Simulation summary

1. Ta2O5 (tantala) [C2/m], -2.25% biaxial strain in the (010) plane: r2SCAN effective mass of electrons 0.70 m₀
2. Ir-Cu compound IrCu5 [R32], -2.25% biaxial strain in the (10-10) plane, other dimensions held: r2SCAN (remark: doubtful) E(ε) − E(0) 17.06 meV/atom